crystal, case, functional, remark, result
interstitial O at the coincidence interface of Si-terminated CoSi2(111) with Ta-terminated WC-type TaN(0001), "one solute atom per 0.86 nm², matched at 7:12 surface cells, rotated by 10.9°, TaN strained by -2.2% and -2.2%", DFT (PBEsol), "the same calculation in r2SCAN missed its lab check; an idealized interface, with no sites tried inside the TaN; the conductor would break within itself first", "solute-induced change in the work of separation per solute atom in the Rice-Wang model, solute on the CoSi2 side after fracture (negative = embrittling) 0.03 eV"
"Al2O3(0001) (α phase, clean surface)", "surface Al atom (bonded to 3 O, and to Cl of the adsorbate; 0.4 Å above the adsorbate-free surface's top heavy atom; one of 3 alike) beside intact adsorbed AlCl3, adsorbate coverage of 0.73 per nm²", r²SCAN ΔSCF on r²SCAN+rVV10 geometries, "its lab check passed, but had no case like this", EB(Al 2p3/2) − EB(substrate Al 2p3/2) 0.44 eV; initial-state component of the Al 2p3/2 binding energy shift with respect to the substrate line 0.15 eV; Al 2p3/2 final-state shift vs. the substrate line 0.29 eV
F-terminated β-Ga2O3(010) (11.6 F/nm²), "reaction Ga* + 3 F* + 2 CH3COOH(g) → Ga vacancy + GaF(CH3COO)2(g) + 2 HF(g) at a top Ga atom (originally bonded to 3 F and 2 O), surface unit cell of 1.37 nm²", HSE06-D3(BJ)//r²SCAN+rVV10, "r2SCAN+rVV10 missed its lab check on which materials etch; the surface is metastable, as it has a lower form", ΔE_rxn per atom removed (overall reaction) 3.65 eV
clean (110)-oriented InP surface, "surface In atom (bonded to 2 P, and to 2 O of the adsorbate; 0.2 Å below the adsorbate-free surface's top heavy atom) beside reacted O3 (split into 3 × O (on In and P)), adsorbate coverage of 0.68 per nm²", HSE06 ΔSCF on r²SCAN+rVV10 geometries, "its lab check passed, but had no case like this; other products may be lower", EB(In 3d5/2) − EB(substrate In 3d5/2) 0.40 eV
P substituting for Al at the Σ3 (112)[1-10] symmetric tilt grain boundary in CsCl-type RuAl, 2.29 solute atoms/nm², PBEsol + Landauer transport, the same calculation in r2SCAN missed its lab check on pure metals' clean boundaries; the solute hardly binds there; the solute's site lies off the boundary plane; may not be converged, increase in resistance-area product over the clean boundary 0.063 fΩ m²; specific resistance 0.685 fΩ m²; mean electron reflection probability 48.4 %; conductance per area from the Landauer formula 0.7061 ×10¹⁵ S/m²
amorphous indium gallium zinc oxide with an atomic ratio of In:Ga:Zn = 1:2:1, "Zn atom (bonded to 4 O at 1.89 to 2.09 Å), quenched structure 3, no defects", LAK on r²SCAN geometries, such values missed their lab check; a learned potential made the glass, nuclear quadrupole coupling constant C_Q of ⁶⁷Zn -19.5 MHz
gas-phase dissociative ionization e⁻ + SiMe3(NHtBu) → SiMe3 + NHtBu⁺ (rearranged) + 2 e⁻, -, B2GP-PLYP-D3(BJ)//ωB97X-D3(BJ), not checked against measurements, minimum energy thermochemically required for the reaction at 0 K 9.26 eV
gas-phase dissociation Ta(OEt)4 → Ta(OEt)3 + OEt, -, r²SCAN-D4//ωB97X-D3(BJ), not checked against measurements; a structure keeps a stray imaginary mode, bond dissociation energy at 0 K 3.90 eV